Simulation summary

When BiAgSrSe3 (No. 11) is calculated with PBEsol, the m_h* (harmonic average over directions) is 1.186 m_0. We ran PBEsol on PtNiPd2Si2 (No. 11) (SL with (m, n) = (4, 4)) and found that its heat of formation is -0.7 eV atom⁻¹. We ran optPBE-vdW on MoNiAs2 (No. 194) and found that its density of states within about 0.4 eV of the Fermi energy is 0.475 states/eV per atom. When PbCsP (No. 160) is calculated with LDA, the calculated E_g is 0.6 eV. We ran HSE06 on HgCdC2N4 (No. 166) (SL with (m, n) = (2, 2)) and found that its atomic volume is 14 A^3/atom. When Ti2CaSrO6 (No. 123) (SL with (m, n) = (1, 1)) is calculated with HSE06, the lowest photon energy hν with α ≥ 10 μm⁻¹ is 4.187 eV, the R(589 nm) is 14.24 %, the RI at 589 nm is 2.212, the k at 589 nm is 0.000 and the RI at 193 nm is 2.222. We ran OFR2 on L12 PtNi3 (Pm-3m) (remark: doubtful: it includes the strain energy of another functional's geometry) and found that its heat of formation is -0.1 eV atom⁻¹. When CaSrO2 (No. 166) (SL with (m, n) = (1, 1)) is calculated with PBEsol, the atomic volume is 15 A^3/atom.